Simulation summary

Ru₂CuAl intermetallic in P4mm was studied in r²SCAN, where its ρph(300 K) in the ab plane equals 36.75 uOhm cm, its c-axis electron-phonon resistivity at 300 K equals 60.00 uOhm cm, its electron-phonon coupling constant λ equals 0.363 and its electron mean free path λ (300 K) equals 8.239 nm.

SrCuGe (strontium copper germanide) in P6₃/mmc was studied in M06-SX, where its density of states N(E) averaged over approximately EF ± 0.2 eV equals 0.317 states/eV per atom.